Simulation summary

adsorbate-free Pd(111), surface Pd atom (bonded to 9 Pd, and to F of the adsorbate; level with the adsorbate-free surface's top heavy atom; one of 6 alike) beside reacted F2 (split into 2 × F (on Pd)), coverage 0.95 per nm² by r2SCAN ΔSCF on r2SCAN+rVV10 geometries (remark: its lab check passed, but had no case like this; other products may be lower) → Pd 3d5/2 binding energy (referenced to the Fermi level, calibrated to one measured line) 334.80 eV, Pd 3d5/2 BE shift from the substrate signal -0.29 eV, ΔBE_initial(Pd 3d5/2) vs. substrate peak -0.26 eV, screening component of the substrate-referenced palladium 3d5/2 binding-energy shift -0.03 eV